Calculated properties

According to HSE06, Mg3S4SeSn2 [R3m, rhombohedral] has a calculated minimum direct band gap of 1.094 eV.
At the r2SCAN level, Ge4SeTe3 [Pm, monoclinic] shows a calculated minimum direct band gap of 0.492 eV.